First-principles data

According to r2SCAN+rVV10 shifted to the HSE06 gap, K2PbI2F2 in I4/mmm has an ordinary index n_o at 589 nm (E ⊥ c) of 1.84 and a refractive index along the c axis at 589 nm of 2.20.
At the r2SCAN+U+rVV10 shifted to the HSE06 gap level, CdI2-type CoBr2 shows an ordinary index n_o at 589 nm (E ⊥ c) of 2.12 and a refractive index along the c axis at 589 nm of 2.05.
At the r2SCAN shifted to the HSE06 gap level, Li6Hf2O7 in C2/c shows a n(589 nm) nearly ⊥ bc of 1.82, an index of refraction for b-polarized light (589 nm) of 1.83 and a n at 589 nm along the indicatrix axis 4° from the crystallographic c axis of 1.84.
According to r2SCAN shifted to the HSE06 gap, SrCrO4 in I4_1/amd has an ordinary index n_o at 589 nm (E ⊥ c) of 2.01 and a refractive index along the c axis at 589 nm of 2.12. Experimentally, SrCrO4 (P21/c) has a refractive index of 2.01.
According to r2SCAN shifted to the HSE06 gap, Nb2Co2GaBi in I-42d has an ordinary index n_o at 589 nm (E ⊥ c) of 7.20 and a refractive index along the c axis at 589 nm of 6.85.
According to r2SCAN shifted to the HSE06 gap, Y(SeO3)F in P2_1/c has a n at 589 nm along the indicatrix axis 22° from the crystallographic c axis of 1.79, an index of refraction for b-polarized light (589 nm) of 1.87 and a refractive index n at 13° from [100] (λ = 589 nm) of 1.95.
At the r2SCAN+U+rVV10 shifted to the HSE06 gap level, KMnFe2Br8 in P1 shows a n at 589 nm along the indicatrix axis 25° from the crystallographic c axis of 2.06, a refractive index n at 52° from [100] (λ = 589 nm) of 2.12 and an index of refraction at 37° to the b-axis for a wavelength of 589 nm of 2.19.
According to r2SCAN+U shifted to the HSE06 gap, Ta3Mo(PO4)6 in R3 has an ordinary index n_o at 589 nm (E ⊥ c) of 1.86 and a refractive index along the c axis at 589 nm of 1.85.
At the r2SCAN shifted to the HSE06 gap with spin–orbit coupling level, Rb3Ac2BiSe6 in C2/m shows a n(589 nm, E ⊥ ab) of 2.54, an index of refraction for b-polarized light (589 nm) of 2.77 and a n (E ∥ a, λ = 589 nm) of 2.77.
According to r2SCAN+rVV10 shifted to the HSE06 gap, C10H6CuN4O4 in P21/c has a n at 589 nm along the indicatrix axis 28° from the crystallographic c axis of 1.53, an index of refraction for b-polarized light (589 nm) of 1.95 and a refractive index n at 29° from [100] (λ = 589 nm) of 2.03.
According to r2SCAN+rVV10 shifted to the HSE06 gap, RbTl2BiBr6 in R3 has an ordinary index n_o at 589 nm (E ⊥ c) of 2.12 and a refractive index along the c axis at 589 nm of 2.09.
According to r2SCAN+rVV10 shifted to the HSE06 gap, K2HgTiS4 in I-4 has an ordinary index n_o at 589 nm (E ⊥ c) of 2.68 and a refractive index along the c axis at 589 nm of 2.92.
At the r2SCAN+rVV10 shifted to the HSE06 gap level, RbAg5Cl8 in P-1 shows an index of refraction at 46° to the b-axis for a wavelength of 589 nm of 0.65, a n at 589 nm along the indicatrix axis 22° from the crystallographic c axis of 1.27 and a refractive index n at 33° from [100] (λ = 589 nm) of 1.88.
According to r2SCAN shifted to the HSE06 gap, SrCaBiCmO6 in P-1 has a refractive index at 589 nm nearly normal to the ab plane of 2.25, a refractive index n at 36° from [100] (λ = 589 nm) of 2.27 and an index of refraction at 36° to the b-axis for a wavelength of 589 nm of 2.33.
At the r2SCAN shifted to the HSE06 gap level, CaAg2GeF8 in P2/m shows a refractive index n at 36° from [100] (λ = 589 nm) of 1.52, a n at 589 nm along the indicatrix axis 39° from the crystallographic c axis of 1.54 and an index of refraction for b-polarized light (589 nm) of 1.54.
At the r2SCAN shifted to the HSE06 gap level, LiLa2ScS5 in Cmc2_1 shows a n (E ∥ a, λ = 589 nm) of 2.88, an index of refraction for b-polarized light (589 nm) of 2.93 and a refractive index along the c axis at 589 nm of 2.77.